Nb3AsP2 [Cm], Cm atomic arrangement with 42% mixed pairs | PET-MAD-S 1.6 (machine-learned potential) | total energy with respect to the Cm configuration with 25% unlike-atom pairs: 4.128 meV per atom
CsLiTa2O6 [Amm2], on the lattice of RbLiTa2O6 | HSE06@PBE | calculated minimum direct band gap: 4.656 eV
Al3AuLa [I4mm], under an applied pressure of 1.5 GPa | r²SCAN+rVV10 | V/N: 20 Å³ per atom
titanium disulfide (TiS2), two-dimensional crystal | DFT (PBE) | lattice parameter a: 3.412 Å | mean distance to the closest neighbouring atom: 2.429 Å | distance between the outermost atomic planes: 2.841 Å